DFT results

calcium lanthanum platinum boride (CaLaPt₈B₂) (P6/mmm) by r²SCAN => density of states at the Fermi level with spin-orbit coupling 0.38 per eV per atom, binding energy per atom relative to free atoms (SOC included) 5.69 eV/atom
HfRhZn3 (P21/m) by r²SCAN => density of states at the Fermi level with spin-orbit coupling 0.24 per eV per atom, binding energy per atom relative to free atoms (SOC included) 3.55 eV/atom
Ti4Sb2P (Pbam) by r²SCAN => density of states at the Fermi level with spin-orbit coupling 0.80 per eV per atom
Ba-Au-In compound Ba₃Au₄In₄ (Immm) by r²SCAN => density of states at the Fermi level with spin-orbit coupling 0.40 per eV per atom
Cu-Au-Ga compound Cu₃Au₂Ga (Cmmm) by r²SCAN => density of states at the Fermi level with spin-orbit coupling 0.30 per eV per atom
Sn₂TeSe (R3m) by r2SCAN+rVV10 => density of states at the Fermi level with spin-orbit coupling 0.06 per eV per atom
La-Y-Co-Bi compound La₂YCoBi (P4/mmm) by r2SCAN+rVV10 => density of states at the Fermi level with spin-orbit coupling 0.78 per eV per atom
Ca-Ir-Zn compound CaIr₂Zn₅ (Immm) by r²SCAN => density of states at the Fermi level with spin-orbit coupling 0.35 per eV per atom, binding energy per atom relative to free atoms (SOC included) 3.03 eV/atom
hafnium platinum telluride (Hf₆PtTe₂) (P-62m) by r²SCAN => density of states at the Fermi level with spin-orbit coupling 0.47 per eV per atom
HfCo3Al2 (P-3m1) by r²SCAN => density of states at the Fermi level with spin-orbit coupling 0.27 per eV per atom, binding energy per atom relative to free atoms (SOC included) 5.03 eV/atom
manganese palladium telluride (MnPd₄Te) (C2/m) by r²SCAN => density of states at the Fermi level with spin-orbit coupling 0.37 per eV per atom
Ni-Au-Sn compound NiAu₂Sn₄ (R-3m) by r²SCAN => density of states at the Fermi level with spin-orbit coupling 0.44 per eV per atom
Hf-Sn compound Hf₅Sn₂ (Cmcm) by r²SCAN => density of states at the Fermi level with spin-orbit coupling 0.56 per eV per atom
yttrium tantalum silicide (Y₂Ta₃Si₄) (P2₁/c) by r²SCAN => density of states at the Fermi level with spin-orbit coupling 0.40 per eV per atom, binding energy per atom relative to free atoms (SOC included) 6.28 eV/atom
lithium iridium germanide (LiIrGe) (P4/nmm) by r²SCAN => density of states at the Fermi level with spin-orbit coupling 0.22 per eV per atom
Sc-Sn-Bi compound Sc₅SnBi₄ (I4/m) by r2SCAN+rVV10 => density of states at the Fermi level with spin-orbit coupling 0.24 per eV per atom